Simulation summary

r2SCAN-D4//PBE0-D3(BJ) predicts that the gas-phase reaction Hf(NMe2)2(OiPr)2 → Hf(NMe2)(OiPr)2 + NMe2 (remark: not checked against measurements) has a bond dissociation enthalpy at 298 K of 351.9 kJ/mol.

r2SCAN gives Ti-site Ag (Ag_Ti) in Ti2CN in I41/amd, no. 141 (an ordered alloy) (remark: not checked against measurements) a solution energy (against bulk Ag and bulk Ti) of 7.34 eV.

PBEsol predicts that interstitial B in C in Fd-3m (charge -1) (remark: from a small supercell, whose images affect the defect strongly) has an on-site force constant of B (softest direction) of 33.7 eV/Å², an on-site force constant of B (intermediate direction) of 35.8 eV/Å² and an on-site force constant of B (stiffest direction) of 39.6 eV/Å².

rev-vdW-DF2 predicts that the reaction CCHCH(O)CH2CC* → CCCH2CH(O)CC* + H* on W(110) has a C-H distance in the transition state (breaking bond) of 1.55 Å, a magnitude of the transition state's imaginary frequency (rigid slab) of 858 cm-1, a net Bader charge on the adsorbate in the transition state of -3.07 e and a zero-point correction to the forward barrier of -0.15 eV.

optB88-vdW//rev-vdW-DF2 predicts that cyclo[C(C(CH)(CH3))CHCHC(CH3)(O)CHCH]* + O* → cyclo[C(C(CH)(CH3))CCHC(CH3)(O)CHCH]* + OH* on Ru(10-11) (remark: not checked against measurements) has a reaction energy (each species adsorbed separately) of 0.10 eV.

HSE06-D3(BJ)//r2SCAN+rVV10 predicts that an inhibitor layer of octylphosphonic acid (bound by OctPO3H2 + OH* → PC8H18O3* + H2O) on methyl-functionalized amorphous SiO2 (model of SiOCH) with 2.8 Si-CH3/nm² and 1.4 OH/nm² (1.45 nm² cell) (remark: r2SCAN+rVV10 missed its lab check on layers' densities and losses; another form might fill its gaps; one patch of a glass that a learned potential made; the slab may have a lower form) has a saturation coverage (until sites run out or further molecules gain over 0.7 eV less than the first) of 0.7 molecules per nm².

r2SCAN+rVV10 gives the reaction Ru(C5H5)* + H2 → RuH(C5H5)* + H* (with that H on an atom that held the fragment) on amorphous HfO2 with 6.7 OH per nm², carrying the product of O-H* + RuCp2 → O-Ru(C5H5)* + CpH (1.19 nm² cell) (remark: not checked against measurements; one patch of a glass that a learned potential made) a transition-state energy (relative to the separated reactants) of 0.50 eV and a reaction energy (from the separated reactants to the adsorbed products) of 0.47 eV.

PBEsol on HSE06 geometries gives a pair made of a substitutional Ge impurity and a Si interstitial (Ge_Si–Si_i) in silicon (charge +1, spin 1/2, about Cs symmetry, nucleus: Si with 4 Si at 2.35 to 2.37 Å, 4.47 Å from the atom with the most spin) (remark: this charge is never the stable one) a net spin on the atom (in its Voronoi cell) of 0.020 electrons.

r2SCAN with semicore states gives an O atom (bonded to 3 In and 1 Ga at 1.89 to 2.35 Å) in amorphous InGaZnO4 (cooled at 270 K/ps) (defect-free, quenched sample 1) (remark: such values missed their lab check; a learned potential made the glass) a quadrupole coupling C_Q of ¹⁷O of 1.94 MHz.

r2SCAN+rVV10 gives a Si dangling bond back-bonded to three N atoms near the interface of Si3N4 on the polar faces of Al0.25Ga0.75N (1.0 Å into the amorphous Si3N4 from interface 2, the N face, (000-1), of Al0.25Ga0.75N against Si3N4, total charge 0, reaction: Si• + HF → Si-F + H) (remark: one path at one site in one model; the released atom ends up bonded, not free; the start was held apart, and is no minimum; a doubtful saddle; no saddle lies above both ends; not checked against measurements) a forward barrier of 0.00 eV.

BEEF-vdW on rescaled rev-vdW-DF2 geometries predicts that the Si-terminated IrSi(011) slab with W substituted at one Si site 2.7 Å below the surface (axes b < a < c) (remark: the same calculation in rev-vdW-DF2 missed its lab check on pure metals; a whole plane shifted sideways, so it may depend on the slab's size; reference state: a whole plane shifted sideways, so it may depend on the slab's size) has a segregation energy (from the like site 4.5 Å deep, negative if this site is favored) of -0.26 eV.

transition-state theory on r2SCAN+rVV10 predicts that RuO4 adsorbed on a-TiO2 with an OH site density of 4.1 sites/nm² (1.46 nm² cell, gas at 10 Pa) (remark: not checked against measurements; one patch of a glass that a learned potential made) has a log10 of the equilibrium fractional coverage by the intact molecule, ignoring reactions (250 °C) of -6.0.

r2SCAN gives vacancy-assisted Al migration in niobium monocarbide in Fm-3m, no. 225 (on C's site, paired with a vacancy of C, rich limits set by the pure elements or spontaneous vacancies, ignoring other compounds) (remark: this method missed its lab check; diffusion in real samples may be far faster) an activation energy of diffusion with equilibrium vacancies (Nb-rich) of 2.04 eV and an activation energy of diffusion with equilibrium vacancies (C-rich) of 2.11 eV.

r2SCAN with semicore states predicts that an O atom (bonded to 2 In and 2 Zn at 1.95 to 2.13 Å) in amorphous indium gallium zinc oxide with an atomic ratio of In:Ga:Zn = 1:1:2 (defect-free, quenched sample 1) (remark: such values missed their lab check; a learned potential made the glass) has a quadrupole coupling C_Q of ¹⁷O of 2.06 MHz.

scalar-relativistic r2SCAN predicts that a pair of neutral Al and Ba atoms in vacuum (lowest electronic state found, spin-unrestricted) has an expectation value of S² (1.2 Å apart) of 3.80, an expectation value of S² (1.3 Å apart) of 0.79, an expectation value of S² (1.4 Å apart) of 0.78, an expectation value of S² (1.5 Å apart) of 0.78, an expectation value of S² (1.6 Å apart) of 0.78 and an expectation value of S² (1.8 Å apart) of 0.78.

ωB97M-V//ωB97X-D3(BJ) gives gaseous TiF2(OH)⁻ (singlet, anion of: difluoro(hydroxo)titanium) an electronic energy of the triplet relative to the singlet of 0.15 eV.